DFT results

According to r2SCAN+rVV10, Hf substituting for Zr at the 180° domain wall on (110) in ferroelectric orthorhombic (Pca2_1) Hf$_{0.5}$Zr$_{0.5}$O$_{2}$ (with the tetragonal pattern reversed and the polar layers in register, cations ordered in planes that alternate along c, charge 0, defect at (0.5, 0, 0.5) of the non-polar parent's cell, one defect per 74 Å² of wall) (remark: not checked against measurements) has a binding energy to the wall (positive if they attract) of 0.007 eV and a size of its energy difference between the two domains of 0.000 eV.